Simulation summary

We ran r2SCAN meta-GGA on AgCrTeF2 [P4/mmm, no. 123] and found that its average second-order on-site IFC of Ag atoms is 76 N/m, its average second-order on-site IFC of Cr atoms is 222 N/m, its average second-order on-site IFC of Te atoms is 91 N/m and its average second-order on-site IFC of F atoms is 100 N/m.

We ran r2SCAN meta-GGA on Ag3Mn3TiS8 [R-3m] and found that its average second-order on-site IFC of Ag atoms is 36 N/m, its average second-order on-site IFC of Mn atoms is 113 N/m, its average second-order on-site IFC of Ti atoms is 78 N/m and its average second-order on-site IFC of S atoms is 89 N/m.

When La2CrO6 [C2/c, no. 15] is calculated with r2SCAN meta-GGA, the average second-order on-site IFC of La atoms is 175 N/m, the average second-order on-site IFC of Cr atoms is 1004 N/m and the average second-order on-site IFC of O atoms is 214 N/m.

When K2Mn3Te4 [Ibam, no. 72] is calculated with r²SCAN+rVV10, the average second-order on-site IFC of K atoms is 18 N/m, the average second-order on-site IFC of Mn atoms is 93 N/m and the average second-order on-site IFC of Te atoms is 87 N/m.

When La3Ga5HfO14 [P321, no. 150] is calculated with r2SCAN meta-GGA, the average second-order on-site IFC of La atoms is 170 N/m, the average second-order on-site IFC of Ga atoms is 366 N/m, the average second-order on-site IFC of Hf atoms is 395 N/m and the average second-order on-site IFC of O atoms is 216 N/m.

We ran r2SCAN meta-GGA on BaAl2GeS6 [P1, no. 1] and found that its average second-order on-site IFC of Ba atoms is 27 N/m, its average second-order on-site IFC of Al atoms is 217 N/m, its average second-order on-site IFC of Ge atoms is 275 N/m and its average second-order on-site IFC of S atoms is 148 N/m.

When KBePO4 [Pna2_1, no. 33] is calculated with r2SCAN meta-GGA, the average second-order on-site IFC of K atoms is 38 N/m, the average second-order on-site IFC of Be atoms is 253 N/m, the average second-order on-site IFC of P atoms is 1072 N/m and the average second-order on-site IFC of O atoms is 377 N/m.

We ran r2SCAN meta-GGA on Rb2PtH4 [P42/mnm] and found that its average second-order on-site IFC of Rb atoms is 29 N/m, its average second-order on-site IFC of Pt atoms is 346 N/m and its average second-order on-site IFC of H atoms is 90 N/m.

When Ti2Pt2InSb [I-42d, no. 122] is calculated with r2SCAN meta-GGA, the average second-order on-site IFC of Ti atoms is 148 N/m, the average second-order on-site IFC of Pt atoms is 196 N/m, the average second-order on-site IFC of In atoms is 164 N/m and the average second-order on-site IFC of Sb atoms is 192 N/m.

We ran r²SCAN+U on NiGa2CrO6 [C2/c] and found that its average second-order on-site IFC of Ni atoms is 216 N/m, its average second-order on-site IFC of Ga atoms is 340 N/m, its average second-order on-site IFC of Cr atoms is 386 N/m and its average second-order on-site IFC of O atoms is 240 N/m.

We ran r²SCAN+rVV10 on Pb2CdBr6 [P-3] and found that its average second-order on-site IFC of Pb atoms is 58 N/m, its average second-order on-site IFC of Cd atoms is 67 N/m and its average second-order on-site IFC of Br atoms is 52 N/m.

We ran r²SCAN+rVV10 on Ga2TeSeS [Cc] and found that its average second-order on-site IFC of Ga atoms is 154 N/m, its average second-order on-site IFC of Te atoms is 128 N/m, its average second-order on-site IFC of Se atoms is 126 N/m and its average second-order on-site IFC of S atoms is 134 N/m.

When Y2Se2S [Cmcm, no. 63] is calculated with r2SCAN meta-GGA, the average second-order on-site IFC of Y atoms is 115 N/m, the average second-order on-site IFC of Se atoms is 94 N/m and the average second-order on-site IFC of S atoms is 122 N/m.

When La2ZrSe5 [Pnma, no. 62] is calculated with r²SCAN+rVV10, the average second-order on-site IFC of La atoms is 105 N/m, the average second-order on-site IFC of Zr atoms is 159 N/m and the average second-order on-site IFC of Se atoms is 103 N/m.

We ran r²SCAN+rVV10 on ZnAl2TeSe3 [P1] and found that its average second-order on-site IFC of Zn atoms is 92 N/m, its average second-order on-site IFC of Al atoms is 165 N/m, its average second-order on-site IFC of Te atoms is 132 N/m and its average second-order on-site IFC of Se atoms is 133 N/m.

We ran r²SCAN+U on Ba3CaMo2O9 [C2, no. 5] and found that its average second-order on-site IFC of Ba atoms is 86 N/m, its average second-order on-site IFC of Ca atoms is 191 N/m, its average second-order on-site IFC of Mo atoms is 506 N/m and its average second-order on-site IFC of O atoms is 172 N/m.

We ran r2SCAN meta-GGA on KAu(IO3)4 [P1] and found that its average second-order on-site IFC of K atoms is 38 N/m, its average second-order on-site IFC of Au atoms is 486 N/m, its average second-order on-site IFC of I atoms is 572 N/m and its average second-order on-site IFC of O atoms is 219 N/m.

We ran r²SCAN+U on MgNiCo3O8 [R-3m, no. 166] and found that its average second-order on-site IFC of Mg atoms is 192 N/m, its average second-order on-site IFC of Ni atoms is 191 N/m, its average second-order on-site IFC of Co atoms is 527 N/m and its average second-order on-site IFC of O atoms is 229 N/m.

When Th3N4 [R-3m] is calculated with r2SCAN meta-GGA, the average second-order on-site IFC of Th atoms is 256 N/m and the average second-order on-site IFC of N atoms is 141 N/m.

We ran r2SCAN meta-GGA on Y2AlSi2 [Immm, no. 71] and found that its average second-order on-site IFC of Y atoms is 130 N/m, its average second-order on-site IFC of Al atoms is 88 N/m and its average second-order on-site IFC of Si atoms is 128 N/m.

We ran r2SCAN meta-GGA on ScGe3 [Cmcm, no. 63] and found that its average second-order on-site IFC of Sc atoms is 115 N/m and its average second-order on-site IFC of Ge atoms is 105 N/m.

We ran r2SCAN meta-GGA on SrCuF4 [I4/mcm] and found that its average second-order on-site IFC of Sr atoms is 139 N/m, its average second-order on-site IFC of Cu atoms is 264 N/m and its average second-order on-site IFC of F atoms is 106 N/m.

When Sr2GeSe4 [Ama2] is calculated with r²SCAN+rVV10, the average second-order on-site IFC of Sr atoms is 66 N/m, the average second-order on-site IFC of Ge atoms is 219 N/m and the average second-order on-site IFC of Se atoms is 103 N/m.

We ran r²SCAN+rVV10 on Cd4TeS3 [R3m, no. 160] and found that its average second-order on-site IFC of Cd atoms is 90 N/m, its average second-order on-site IFC of Te atoms is 128 N/m and its average second-order on-site IFC of S atoms is 117 N/m.

When Cs2S2O6 [P6_3mc, no. 186] is calculated with r2SCAN meta-GGA, the average second-order on-site IFC of Cs atoms is 29 N/m, the average second-order on-site IFC of S atoms is 1152 N/m and the average second-order on-site IFC of O atoms is 355 N/m.

When CoPO4 [Pnma, no. 62] is calculated with r²SCAN+U, the average second-order on-site IFC of Co atoms is 248 N/m, the average second-order on-site IFC of P atoms is 922 N/m and the average second-order on-site IFC of O atoms is 337 N/m.

We ran r2SCAN meta-GGA on La2Zn2SbAsO2 [P4mm, no. 99] and found that its average second-order on-site IFC of La atoms is 162 N/m, its average second-order on-site IFC of Zn atoms is 69 N/m, its average second-order on-site IFC of Sb atoms is 110 N/m, its average second-order on-site IFC of As atoms is 97 N/m and its average second-order on-site IFC of O atoms is 124 N/m.

We ran r2SCAN meta-GGA on NbSiO4 [I4_1/amd, no. 141] and found that its average second-order on-site IFC of Nb atoms is 415 N/m, its average second-order on-site IFC of Si atoms is 744 N/m and its average second-order on-site IFC of O atoms is 327 N/m.

When Cr5Si3 [I4/mcm] is calculated with r2SCAN meta-GGA, the average second-order on-site IFC of Cr atoms is 186 N/m and the average second-order on-site IFC of Si atoms is 212 N/m.

We ran r²SCAN+rVV10 on WMoSeS3 [P3m1, no. 156] and found that its average second-order on-site IFC of W atoms is 430 N/m, its average second-order on-site IFC of Mo atoms is 399 N/m, its average second-order on-site IFC of Se atoms is 204 N/m and its average second-order on-site IFC of S atoms is 216 N/m.

We ran r²SCAN+rVV10 on Mg3Ga2Se6 [R3, no. 146] and found that its average second-order on-site IFC of Mg atoms is 106 N/m, its average second-order on-site IFC of Ga atoms is 148 N/m and its average second-order on-site IFC of Se atoms is 123 N/m.

We ran r2SCAN meta-GGA on GaBF4 [Pnma, no. 62] and found that its average second-order on-site IFC of Ga atoms is 26 N/m, its average second-order on-site IFC of B atoms is 576 N/m and its average second-order on-site IFC of F atoms is 208 N/m.